| compound | symmetry | method | shear modulus [GPa] | Young's modulus [GPa] | experiment |
|---|---|---|---|---|---|
| FeTi₄Sn₃O₁₆ | C2/m, #12 | r2SCAN+U | 102 | 263 | - |
| Li₂Pt₂Ga₃Si | P4̄m2, #115 | DFT (r2SCAN) | 38 | 104 | - |
| Sc₂As | P4/nmm, #129 | DFT (r2SCAN) | 62 | 152 | - |
| KHf₂Se₄ | Pnma, #62 | r2SCAN+rVV10 | 37 | 93 | - |
| ZrPtAu | P4̄m2, #115 | DFT (r2SCAN) | 68 | 182 | - |
| PbAs₂O₆ | C2/c, #15 | DFT (r2SCAN) | 17 | 45 | - |
| RhZr₂Te₆ | P3̄m1, #164 | DFT (r2SCAN) | 16 | 39 | - |
| Na₂InGaGe₄N₈ | P4̄, #81 | r2SCAN+rVV10 | 73 | 191 | - |
| MgAl2SnN4 | P-421c | DFT (r2SCAN) | 92 | 233 | - |
| CsNi₂₅Sn₅Te₁₀ | P4/m, #83 | r2SCAN+rVV10 | 17 | 42 | - |
| CoNiGa₂Ge | P3m1, #156 | DFT (PBEsol) | 70 | 180 | - |
| CsSbO2 | C2/c | r2SCAN+rVV10 | 14 | 37 | - |
| Hf₈W₂Mo₃Re₁₀Zn | C2/m, #12 | DFT (PBEsol) | 80 | 216 | - |
| ZrN | P63/mmc | DFT (r2SCAN) | 155 | 388 | ZrN (cubic rocksalt, Fm-3m): shear modulus 157 GPa; ZrN (fcc, Fm-3m): Young's modulus 510 GPa |
| AgPS3 | C2/m | r2SCAN+rVV10 | 11 | 28 | - |
| Hf₃Ta₂C₅ | Immm, #71 | DFT (r2SCAN) | 219 | 523 | - |
| M-type gadolinium tantalate | - | DFT (r2SCAN) | 73 | 190 | - |
| LiCuMgSiS₄ | I4̄, #82 | DFT (r2SCAN) | 25 | 66 | - |
| Y₂BiO₂ | P3̄m1, #164 | DFT (r2SCAN) | 27 | 73 | - |
| Cs3TaS4 | Pnma | r2SCAN+rVV10 | 7 | 18 | - |
| In₂Se₅ | P2₁2₁2₁, #19 | r2SCAN+rVV10 | 11 | 27 | - |
| Cs2NiAs2 | Cmcm | DFT (r2SCAN) | 10 | 26 | - |
| Ta₂Au₆Al | C2/m, #12 | DFT (r2SCAN) | 51 | 140 | - |
| Mg₂Zr | P3̄m1, #164 | DFT (PBEsol) | 18 | 48 | - |
| GeSi11C12 | Pmc21 | r2SCAN+rVV10 | 197 | 459 | - |
| Ga2Ge2O7 | P2/m | DFT (r2SCAN) | 100 | 257 | - |
| YTh₂GeSi₄ | Amm2, #38 | DFT (r2SCAN) | 56 | 140 | - |
| Cu2O | Pn-3m | r2SCAN+U | 5 | 15 | shear modulus 10.35 GPa (cuprite), Young's modulus 30.12 GPa (cuprite) |
| V2O5 | P21/m | r2SCAN+U+rVV10 | 29.5 | 74.7 | - |
| ZnGa₅HfN₇ | C222, #21 | DFT (r2SCAN) | 87 | 225 | - |
| KAu₃Te₄ | Pm3̄n, #223 | DFT (r2SCAN) | 8 | 24 | - |
| Ra₅Sb₄Te₃ | C2/m, #12 | r2SCAN+rVV10 | 14 | 36 | - |